Q: What does DFT-r2SCAN give for an In atom (bonded to 6 O; 3.58 Å from the defect) at an O vacancy with one H 3.7 Å away (charge -1; as H on metal; the missing O was bonded to 1 In and 2 Zn; the metals nearest to the vacant site are Zn at 1.7 Å, In at 1.8 Å, Zn at 1.8 Å, Zn at 3.0 Å and In at 3.4 Å) in In-Zn-O in the amorphous phase (In:Zn at. ratio 2:1) (remark: such values missed their lab check, which had only other elements; a learned potential made the glass; it may ionize in a larger cell; metals trap two of the electrons, and in HSE06 such forms are almost never as stable as charge +1)?
A: The indium-115 quadrupolar coupling C_Q is -151 MHz and the electric field gradient asymmetry parameter is 0.40.